Calculated properties

crystal, space group, system, method, result
SnHgCu₂Se₃Te, "Cm, no. 8", -, PBEsol+D3(BJ), density of states within about 0.4 eV of the Fermi energy 0.183 states/eV per atom
BiTe₂Br₄, "P1̄, no. 2", "atomically thin sheet, 2-layer", SCAN+rVV10, conduction band minimum below the vacuum level 5.62 eV